Calculated properties

We ran r²SCAN+rVV10 on Er₆IrI₁₀ (P-1, No. 2) and found that its Er 5d orbital occupancy per atom is 2.0, its Ir 5d orbital occupancy per atom is 7.8, its Ir 5d-band center vs. VBM (occupied states) is -3.05 eV, its I 5p orbital occupancy per atom is 5.3 and its I 5p-band center vs. VBM (occupied states) is -4.17 eV.
When Rb₂IrNb₃O₁₂ (R-3m, No. 166) is calculated with r²SCAN, the Rb 4p orbital occupancy per atom is 6.0, the DOS-weighted average of E − E_F over occupied Rb 4p states is -9.68 eV, the Ir 5d orbital occupancy per atom is 5.8, the DOS-weighted average of E − E_F over occupied Ir 5d states is -5.77 eV, the Nb 4d orbital occupancy per atom is 2.5 and the DOS-weighted average of E − E_F over occupied Nb 4d states is -3.93 eV.
When AgTeSe (R3m, No. 160) is calculated with r²SCAN+rVV10, the Ag 4d orbital occupancy per atom is 9.8, the DOS-weighted average of E − E_F over occupied Ag 4d states is -4.52 eV, the Te 5s orbital occupancy per atom is 1.9, the DOS-weighted average of E − E_F over occupied Te 5s states is -11.47 eV, the Te 5p orbital occupancy per atom is 4.1 and the DOS-weighted average of E − E_F over occupied Te 5p states is -3.16 eV.
When ScInAl₂ (P4/mmm, No. 123) is calculated with r²SCAN, the Sc 3d orbital occupancy per atom is 2.2, the DOS-weighted average of E − E_F over occupied Sc 3d states is -2.06 eV, the In 5s orbital occupancy per atom is 1.0, the DOS-weighted average of E − E_F over occupied In 5s states is -6.44 eV, the In 5p orbital occupancy per atom is 2.2 and the DOS-weighted average of E − E_F over occupied In 5p states is -3.81 eV.